Simulation summary

- gaseous SiH2=NH, name: silanimine: binary-encounter-Bethe (BEB) theory on G0W0 levels//ωB97X-D3(BJ) (remark: not checked against measurements) electron energy at the peak of the ionization cross section 66 eV
- gaseous GeMe3(CH2tBu), name: trimethyl(neopentyl)germane: binary-encounter-Bethe (BEB) theory on G0W0 levels//ωB97X-D3(BJ) (remark: not checked against measurements) electron energy at the peak of the ionization cross section 70 eV
- gaseous c-C4H6F2, name: 1,1-difluorocyclobutane: binary-encounter-Bethe (BEB) theory on G0W0 levels//ωB97X-D3(BJ) (remark: not checked against measurements) electron energy at the peak of the ionization cross section 90 eV
- gaseous EtCOMe, name: 2-butanone: binary-encounter-Bethe (BEB) theory on G0W0 levels//ωB97X-D3(BJ) (remark: not checked against measurements) electron energy at the peak of the ionization cross section 79 eV
- gaseous AlMe(CF3), name: methyl(trifluoromethyl)aluminium: binary-encounter-Bethe (BEB) theory on G0W0 levels//ωB97X-D3(BJ) (remark: not checked against measurements) electron energy at the peak of the ionization cross section 87 eV
- gaseous GaCpMe, name: (cyclopentadienyl)(methyl)gallium: binary-encounter-Bethe (BEB) theory on G0W0 levels//ωB97X-D3(BJ) (remark: not checked against measurements) electron energy at the peak of the ionization cross section 70 eV
- gaseous SnH3(OiPr), name: trihydrido(isopropoxo)tin: binary-encounter-Bethe (BEB) theory on G0W0 levels//ωB97X-D3(BJ) (remark: not checked against measurements) electron energy at the peak of the ionization cross section 71 eV
- gaseous AlEt, name: ethylaluminium: binary-encounter-Bethe (BEB) theory on G0W0 levels//ωB97X-D3(BJ) (remark: not checked against measurements) electron energy at the peak of the ionization cross section 59 eV